Calculated properties

According to PBEsol ΔSCF on r2SCAN+rVV10 geometries, a surface Mo atom (bonded to 10 Mo, and to S of the adsorbate; level with the adsorbate-free surface's top heavy atom) beside reacted SF6 (split into S (on Mo) and 6 × F (on Mo)) on pristine Mo(110) (adsorbed at a surface density of 0.89 × 10¹⁴ per cm²) (remark: its lab check passed, but had no case like this; other products may be lower) has a core-level Mo 3d5/2 binding energy (from the Fermi level, calibrated to one measured line) of 227.77 eV and a core-level Mo 3d5/2 binding-energy shift (relative to the substrate's own line) of -0.13 eV.